DFT results

Formula, Symmetry, Case, Functional, Remark, Result
V2CrAl, #131, -, PET-OMat-S (machine-learned potential), -, elastic stiffness c11 119.3 GPa; elastic stiffness c12 203.8 GPa; elastic stiffness c13 106.8 GPa; elastic stiffness c33 283.3 GPa; elastic stiffness c44 50.05 GPa; ω_max(Γ) of the simulation cell 382.0 1/cm
Ta4MoWFe2, #123, "m/n superlattice, m = 1, n = 1", PBEsol, -, elastic stiffness c11 382.4 GPa; elastic stiffness c12 178.2 GPa; elastic stiffness c13 162.8 GPa; elastic stiffness c33 418.3 GPa; elastic stiffness c44 69.50 GPa; VRH Poisson's ratio 0.346
L10 NiFe, P4/mmm, -, HISS, doubtful: the result may have an error that comes from the set-up or the analysis, elastic stiffness c11 1.46 GPa; elastic stiffness c12 103.8 GPa; elastic stiffness c13 261.3 GPa; elastic stiffness c33 165.0 GPa; elastic stiffness c44 -218.9 GPa
Zr4MnFeZn2, #123, "m/n superlattice, m = 1, n = 1", SevenNet-l3i5 (machine-learned potential), -, elastic stiffness c11 181.5 GPa; elastic stiffness c12 121.5 GPa; elastic stiffness c13 118.1 GPa; elastic stiffness c33 173.6 GPa; elastic stiffness c44 -10.80 GPa
Mn4Fe, #87, -, SevenNet-l3i5 (machine-learned potential), doubtful: it relaxed to a cell whose proportions differ from the given one's by over 8%, elastic stiffness c11 336.9 GPa; elastic stiffness c12 85.29 GPa; elastic stiffness c13 203.7 GPa; elastic stiffness c33 313.8 GPa; elastic stiffness c44 168.8 GPa; ω_max(Γ) of the simulation cell 269.2 1/cm
AgInSeS, R-3m, 2 + 2 superlattice, PET-OMat-S (machine-learned potential), -, elastic stiffness c11 103.0 GPa; elastic stiffness c12 47.82 GPa; elastic stiffness c13 43.65 GPa; elastic stiffness c33 86.95 GPa; elastic stiffness c44 -14.03 GPa
MoSe2F, #166, -, PET-MAD-S 1.6 (machine-learned potential), -, elastic stiffness c11 135.5 GPa; elastic stiffness c12 23.35 GPa; elastic stiffness c13 72.42 GPa; elastic stiffness c33 264.7 GPa; elastic stiffness c44 -17.36 GPa; ω_max(Γ) of the simulation cell 301.1 1/cm
ZrNbAl, P4/nmm, -, PET-MAD-S 1.6 (machine-learned potential), -, elastic stiffness c11 107.0 GPa; elastic stiffness c12 151.0 GPa; elastic stiffness c13 67.01 GPa; elastic stiffness c33 213.0 GPa; elastic stiffness c44 42.95 GPa; ω_max(Γ) of the simulation cell 306.9 1/cm
TlSnBi, #156, -, PET-OMAD-S (machine-learned potential), -, elastic stiffness c11 62.43 GPa; elastic stiffness c12 43.70 GPa; elastic stiffness c13 36.15 GPa; elastic stiffness c33 68.88 GPa; elastic stiffness c44 -4.26 GPa; ω_max(Γ) of the simulation cell 88.45 1/cm
CsNiS2, R-3m, -, PET-OMat-S (machine-learned potential), -, elastic stiffness c11 49.96 GPa; elastic stiffness c12 65.31 GPa; elastic stiffness c13 34.02 GPa; elastic stiffness c33 89.44 GPa; elastic stiffness c44 -0.55 GPa; ω_max(Γ) of the simulation cell 263.4 1/cm
BiSbO4, #88, -, SevenNet-l3i5 (machine-learned potential), -, elastic stiffness c11 193.7 GPa; elastic stiffness c12 126.5 GPa; elastic stiffness c13 79.29 GPa; elastic stiffness c33 160.6 GPa; elastic stiffness c44 25.34 GPa; ω_max(Γ) of the simulation cell 658.5 1/cm
LaRhBN, #129, -, PET-OMAD-S (machine-learned potential), -, elastic stiffness c11 215.0 GPa; elastic stiffness c12 120.3 GPa; elastic stiffness c13 82.80 GPa; elastic stiffness c33 281.1 GPa; elastic stiffness c44 -44.53 GPa
HgCN2, #166, -, PET-MAD-S 1.6 (machine-learned potential), -, elastic stiffness c11 95.12 GPa; elastic stiffness c12 70.53 GPa; elastic stiffness c13 73.88 GPa; elastic stiffness c33 198.6 GPa; elastic stiffness c44 2.45 GPa; ω_max(Γ) of the simulation cell 1961 1/cm
Ba2PtCu, #160, -, PET-OMat-S (machine-learned potential), -, elastic stiffness c11 50.64 GPa; elastic stiffness c12 23.08 GPa; elastic stiffness c13 -0.10 GPa; elastic stiffness c33 -0.44 GPa; elastic stiffness c44 -0.19 GPa
WFePt2, #123, -, PBEsol, -, elastic stiffness c11 549.5 GPa; elastic stiffness c12 80.59 GPa; elastic stiffness c13 185.0 GPa; elastic stiffness c33 406.6 GPa; elastic stiffness c44 156.3 GPa; VRH Poisson's ratio 0.275